Simulation summary

Crystal  Symmetry  Case  Method  Remark  Result
monoclinic HfO2  P21/c  W on Hf's site next to a vacancy of O, charge +1, spin 1/2, on the O site with 4 Hf at a mean 2.20 Å, about C1 symmetry, nucleus: Hf with 6 O at 2.04 to 2.20 Å, 3.4 Å from the atom with the most spin  PBEsol on HSE06 geometries  -  Voronoi spin population of the atom -0.007 electrons
monoclinic zirconium(IV) oxide  #14  Ta_Zr–Hf_Zr pair, charge 0, spin 1/2, about C1 symmetry, nucleus: Hf with 7 O at 2.05 to 2.26 Å, part of the defect, 3.45 Å from the atom with the most spin  DD-PBE0 on HSE06 geometries  -  Voronoi spin population of the atom 0.000 electrons
HfZrO4  Pc  Al on Zr's site next to W on Hf's site, polar orthorhombic phase, Hf and Zr in alternate (001) planes, charge -3, spin 1, about C1 symmetry, nucleus: Hf with 7 O at 2.07 to 2.22 Å, 3.31 Å from the atom with the most spin  r²SCAN on HSE06 geometries  -  Voronoi spin population of the atom 0.028 electrons
wurtzite gallium mononitride  -  Cd_Ga–Al_Ga pair, charge 0, spin 1/2, about Cs symmetry, nucleus: Cd with 4 N at 2.14 to 2.26 Å, part of the defect, 2.26 Å from the atom with the most spin  HSE06  -  Voronoi spin population of the atom 0.043 electrons; PAW-sphere s spin population of the atom -0.016 electrons; PAW-sphere p spin population of the atom 0.024 electrons; integrated d spin density inside the atomic PAW sphere 0.041 electrons; Nf↑ − Nf↓ in the atom's PAW sphere 0.003 electrons
4H-SiC  P63mc  Ge on Si's site next to vanadium (V, which isn't a vacancy) on Si's site, 4H polytype, charge 0, spin 1/2, on the hexagonal site of Si and the quasi-cubic site of Si, about Cs symmetry, nucleus: V with 4 C at 1.95 to 1.98 Å, part of the defect and with the most spin  r²SCAN on HSE06 geometries  -  Voronoi spin population of the atom 0.973 electrons
zinc-blende Si₀.₅Ge₀.₅  -  Au_Si, an ordered alloy, charge 0, spin 1/2, about Cs symmetry, nucleus: Si with 4 Ge at 2.38 to 2.41 Å, 2.38 Å from the atom with the most spin, mean of 2 alike  DD-PBE0 on HSE06 geometries  not the lowest state that a search found; the ground state is unsure; sensitive to the k-mesh  Voronoi spin population of the atom 0.038 electrons
cubic indium monophosphide  #216  Au_In, charge +1, spin 3/2, about Td symmetry, nucleus: Au with 4 P at 2.45 to 2.46 Å, part of the defect and with the most spin  PBEsol on HSE06 geometries  the ground state is unsure; a mean over unlike nuclei or directions; not a gapped ground state in this method  Voronoi spin population of the atom 0.386 electrons
rutile TiO2  P42/mnm  Tc on Ti's site, charge +1, spin 1, about C2 symmetry, nucleus: Ti with 6 O at 1.88 to 2.03 Å, 3.01 Å from the atom with the most spin, mean of 2 alike  r²SCAN on HSE06 geometries  -  Voronoi spin population of the atom 0.012 electrons
diamond-cubic Ge  Fd-3m  Cu on Ge's site, at the measured lattice, charge -1, spin 1, about C3v symmetry, nucleus: Ge with 4 Ge at 2.45 to 2.46 Å, 3.96 Å from the atom with the most spin, mean of 6 alike  PBEsol on HSE06 geometries  the ground state is unsure; probably depends on the cell's size; sensitive to the k-mesh  Voronoi spin population of the atom 0.038 electrons
rutile tin(IV) oxide  -  In_Sn–Al_Sn pair, charge -1, spin 1/2, about Cs symmetry, nucleus: Sn with 6 O at 2.06 to 2.10 Å, 3.56 Å from the atom with the most spin  HSE06  -  Voronoi spin population of the atom -0.001 electrons
diamond cubic Si  Fd-3m  Au on Si's site next to Ge on Si's site, charge 0, spin 3/2, about C3v symmetry, nucleus: Si with 4 Si at 2.35 to 2.36 Å, 5.91 Å from the atom with the most spin, mean of 3 alike  DD-PBE0 on HSE06 geometries  the ground state is unsure  Voronoi spin population of the atom 0.034 electrons
3C-gallium monophosphide  -  Pt_Ga, charge +1, spin 1, about Cs symmetry, nucleus: P with 1 Pt at 2.32 Å and 3 Ga at 2.37 to 2.41 Å, 2.32 Å from the atom with the most spin, mean of 2 alike  PBEsol on HSE06 geometries  the ground state is unsure  Voronoi spin population of the atom 0.185 electrons
hafnon (hafnium(IV) silicate)  -  Al_Si–Al_Si pair, charge -1, spin 1/2, about Cs symmetry, nucleus: Hf with 8 O at 2.07 to 2.32 Å, 2.19 Å from the atom with the most spin  HSE06  this charge is never the stable one  Voronoi spin population of the atom -0.011 electrons; PAW-sphere p spin population of the atom -0.001 electrons; integrated d spin density inside the atomic PAW sphere -0.011 electrons
cubic Y2O3  Ia-3  F on O's site next to a vacancy of O, charge 0, spin 1/2, about C1 symmetry, nucleus: Y with 6 O at 2.26 to 2.34 Å, 3.75 Å from the atom with the most spin  HSE06  -  Voronoi spin population of the atom 0.080 electrons; PAW-sphere s spin population of the atom 0.003 electrons; PAW-sphere p spin population of the atom 0.008 electrons; integrated d spin density inside the atomic PAW sphere 0.044 electrons; Nf↑ − Nf↓ in the atom's PAW sphere 0.002 electrons
antiferrodistortive strontium titanium trioxide  -  Hg_Ti, charge -1, spin 1/2, about C1 symmetry, nucleus: Hg with 6 O at 2.09 to 2.26 Å, part of the defect and with the most spin  DD-PBE0 on HSE06 geometries  this charge is never the stable one; some of the distortion may be the host's own  Voronoi spin population of the atom 0.267 electrons
α-Al2O3  R-3c  Cr on Al's site, charge +2, spin 1/2, about C1 symmetry, nucleus: Al with 6 O at 1.82 to 2.05 Å, 2.84 Å from the atom with the most spin  PBEsol on HSE06 geometries  -  Voronoi spin population of the atom 0.005 electrons
wurtzite aluminium nitride  #186  Zn_Al–Y_Al pair, charge 0, spin 1/2, about Cs symmetry, nucleus: Al with 4 N at 1.85 to 1.91 Å, 3.38 Å from the atom with the most spin, mean of 2 alike  PBEsol on HSE06 geometries  -  Voronoi spin population of the atom 0.000 electrons